First-principles data

We ran r2SCAN on a Ga atom (bonded to 4 O; 3.28 Å from the defect) at interstitial H (charge +1; as a hydroxyl; nearest metals Zn at 2.3 Å, Ga at 2.4 Å, In at 2.5 Å, In at 2.8 Å and Zn at 3.0 Å) in a-InGaZnO4 model prepared by cooling at 3 K/ps (remark: not checked against measurements; a learned potential made the glass; includes a lasting rearrangement of the glass; without the cell's charged background, about 0.2 eV higher per unit of positive charge; with the core hole its sign may differ) and found that its Ga 1s binding energy shift without final-state effects, relative to the Ga average in the defect-free film is 0.23 eV and its initial-state contribution to the Ga 1s binding energy shift, referenced to the same atom with no defect present is 0.08 eV.